{"compound": "gas-phase reaction of RhCl(CO) with CH₃CH₂I giving the oxidative-addition product Rh(C₂H₅)ClI(CO)", "method": "transition-state theory with Eckart tunneling on ωB97M-V//ωB97X-D3(BJ)", "remark": "this method missed its lab check on rates; needs a change of spin, so may be far slower; overstated, as the saddle lies below the reactants; may be far slower at low pressure; backside and radical paths weren't searched", "log10 of the reaction probability per collision (100 °C, singlet path, high-pressure limit)": -3.1, "log10 of the reaction probability per collision (200 °C, singlet path, high-pressure limit)": -3.6, "log10 of the reaction probability per collision (300 °C, singlet path, high-pressure limit)": -3.9, "log10 of the reaction probability per collision (400 °C, singlet path, high-pressure limit)": -4.1}
{"compound": "bare Ru(10-10)", "system": "reaction H2 → H* + H*, 0.92 nm² cell, gas at 10 Pa", "method": "transition-state theory on r²SCAN+rVV10", "remark": "this method missed its lab check on barriers; no saddle was found; r2SCAN+rVV10's magnetism here may be an artefact", "log10 of the reaction probability per collision (250 °C)": 0.0}
{"compound": "pristine (100) surface of TiN", "system": "reaction MoCl5 → MoCl4* + Cl* at a full inhibitor layer of 1-hexyne (bound by BuCCH → C6H9* + ½ H2; 5.6 per nm²), less one molecule per cell,, 1.78 nm² cell, gas at 10 Pa", "method": "transition-state theory on optB88-vdW//r²SCAN+rVV10", "remark": "not checked against measurements; from a constrained structure, not a true saddle; the inhibitors move aside, over an unknown barrier; the top may be a constrained point on the way into the layer; with estimated vibrations", "log10 of the reaction probability per collision (400 °C)": 0.0}
{"compound": "Cu₂O(100) with a bridging OH density of 5.6 nm⁻², as a model of the native oxide on Cu", "system": "reaction Ru(PhEt)(Et-chd) → Ru(PhEt)* + Et-chd (Ru(PhEt)(Et-chd) = (1-ethyl-1,4-cyclohexadiene)(ethylbenzene)ruthenium), 1.43 nm² cell, gas at 10 Pa", "method": "transition-state theory on HSE06-D3(BJ)//r²SCAN+rVV10", "remark": "r2SCAN+rVV10 missed its lab check on sticking probabilities; a higher saddle may lie on the way; a lower path may exist; with estimated vibrations", "log10 of the reaction probability per collision (250 °C)": -18.2}
{"compound": "gas-phase ligand exchange Ru(dmpd)2 + Al(CH3)3 → Ru(dmpd)(CH3) + Al(dmpd)(CH3)2", "system": "dmpd: 2,4-dimethylpentadienyl", "method": "transition-state theory with Eckart tunneling on ωB97M-V//ωB97X-D3(BJ)", "remark": "not checked against measurements; in ωB97M-V at 300 °C it's limited by the products' separation, so only an upper bound", "log10 of the reaction probability per collision (100 °C, high-pressure limit)": -27.5, "log10 of the reaction probability per collision (200 °C, high-pressure limit)": -21.1, "log10 of the reaction probability per collision (300 °C, high-pressure limit)": -16.9, "log10 of the reaction probability per collision (400 °C, high-pressure limit)": -14.0}
{"compound": "clean W(110) surface", "system": "reaction HfCp2Me2 → C12H15Hf* + H* (by C-H scission; HfCp2Me2 = bis(cyclopentadienyl)dimethylhafnium), 1.13 nm² cell, gas at 10 Pa", "method": "transition-state theory on rev-vdW-DF2//r²SCAN+rVV10", "remark": "this method missed its lab check on sticking probabilities; a higher saddle may lie on the way; a lower path may exist; with estimated vibrations", "log10 of the reaction probability per collision (250 °C)": 0.0}
{"compound": "the gas-phase reaction MoO2Br2 + Si(OH)(OSiH3)3 → MoO2(OSi(OSiH3)3)Br + HBr", "system": "second reactant: a molecular model of a lone silanol; surface modeled: silica", "method": "transition-state theory with Eckart tunneling on ωB97M-V//ωB97X-D3(BJ)", "remark": "not checked against measurements", "log10 of the reaction probability per collision (100 °C, high-pressure limit)": -12.4, "log10 of the reaction probability per collision (200 °C, high-pressure limit)": -11.5, "log10 of the reaction probability per collision (300 °C, high-pressure limit)": -10.8, "log10 of the reaction probability per collision (400 °C, high-pressure limit)": -10.4}
{"compound": "amorphous SiO₂ surface with an OH density of 4.1 nm⁻²", "system": "reaction O-H* + Ru(EtCp)(NC4H4) → O-Ru(EtCp)* + pyrrole (Ru(EtCp)(NC4H4) = (ethylcyclopentadienyl)(pyrrolyl)ruthenium) at a full inhibitor layer of bis(dimethylamino)dimethylsilane (bound by SiMe2(NMe2)2 + H* → SiC4H12N* + C2H7N; 2.1 per nm²), 1.45 nm² cell, gas at 10 Pa", "method": "transition-state theory on ωB97M-V//r²SCAN+rVV10", "remark": "not checked against measurements; no saddle was found; one patch of a glass that a learned potential made; the products lie above the transition state; the slab has a lower form; with estimated vibrations", "log10 of the reaction probability per collision (250 °C)": -12.8}
{"compound": "silyl-transfer reaction BBr₃ + Si₂H₆ → BBr₂SiH₃ + SiH₃Br in the gas phase", "method": "transition-state theory with Eckart tunneling on ωB97M-V//ωB97X-D3(BJ)", "remark": "not checked against measurements", "log10 of the reaction probability per collision (100 °C, high-pressure limit)": -24.2, "log10 of the reaction probability per collision (200 °C, high-pressure limit)": -20.3, "log10 of the reaction probability per collision (300 °C, high-pressure limit)": -17.7, "log10 of the reaction probability per collision (400 °C, high-pressure limit)": -15.9}
{"compound": "a-Si₃N₄ surface bearing 4.3 NH₂ groups and 4.3 NH groups per nm²", "system": "reaction N-H* + SiCl4 → N-SiCl3* + HCl, 1.16 nm² cell, gas at 10 Pa", "method": "transition-state theory on ωB97M-V//r²SCAN+rVV10", "remark": "r2SCAN+rVV10 missed its lab check on sticking probabilities; its edge-sharing tetrahedra may be unusually reactive; one patch of a glass that a learned potential made; the slab has a lower form", "log10 of the reaction probability per collision (250 °C)": -1.5}
{"compound": "silyl-transfer reaction TiF₄ + SiHCl₃ → Ti(SiCl₃)F₃ + HF in the gas phase", "method": "transition-state theory with Eckart tunneling on ωB97M-V//ωB97X-D3(BJ)", "remark": "not checked against measurements", "log10 of the reaction probability per collision (100 °C, high-pressure limit)": -35.7, "log10 of the reaction probability per collision (200 °C, high-pressure limit)": -29.1, "log10 of the reaction probability per collision (300 °C, high-pressure limit)": -24.9, "log10 of the reaction probability per collision (400 °C, high-pressure limit)": -21.9}
{"compound": "the gas-phase ligand exchange SiH2Cl2 + SiH2I2 → SiHCl2I + SiH3I", "method": "transition-state theory with Eckart tunneling on ωB97M-V//ωB97X-D3(BJ)", "remark": "not checked against measurements", "log10 of the reaction probability per collision (100 °C, high-pressure limit)": -29.8, "log10 of the reaction probability per collision (200 °C, high-pressure limit)": -24.6, "log10 of the reaction probability per collision (300 °C, high-pressure limit)": -21.2, "log10 of the reaction probability per collision (400 °C, high-pressure limit)": -18.8}